DFT results

bare noncrystalline HfO2, reaction Mo(CO)6 → Mo(CO)5* + CO, 1.19 nm² cell | r2SCAN+rVV10 (remark: one patch of a glass that a learned potential made) | final-state (FS) bond length of the new Mo–O bond: 2.21 Å
TiN(111), with a full layer of O in the places of the next N, and H on one O in three, reaction Mo(C6H6)2 → Mo(C6H6)* + C6H6, 0.93 nm² cell | r2SCAN+rVV10 (remark: a structure isn't fully relaxed) | final-state (FS) bond length of the new Mo–O bond: 2.17 Å
disordered RuO2 layer on Ru(0001), with 3.8 OH per nm² (a model of ruthenium's native oxide), reaction O-H* + Mo(NtBu)2(NMe2)2 → O-Mo(NtBu)2(NMe2)* + HNMe2 (Mo(NtBu)2(NMe2)2 = bis(tert-butylimido)bis(dimethylamido)molybdenum), 1.57 nm² cell | r2SCAN+rVV10 (remark: one patch of a glass that a learned potential made) | final-state (FS) bond length of the new Mo–O bond: 1.89 Å
Co native oxide surface model: wurtzite CoO(0001), 5.7 OH/nm², all bridging, reaction Mo(NtBu)2(NMe2)2 → Mo(NtBu)2(NMe2)* + NMe2* (Mo(NtBu)2(NMe2)2 = bis(tert-butylimido)bis(dimethylamido)molybdenum), 1.40 nm² cell | r2SCAN+rVV10 | final-state (FS) bond length of the new Mo–O bond: 2.19 Å | final-state (FS) bond length of the new N–Co bond: 1.99 Å
Si0.5Ge0.5(100):OH,H with OH on Si and H on Ge in each dimer, alternating sides along the row, reaction O-H* + MoO2Cl2 → O-MoO2Cl* + HCl, 1.22 nm² cell | r2SCAN+rVV10 (remark: one random arrangement of the alloy) | final-state (FS) bond length of the new Mo–O bond: 1.84 Å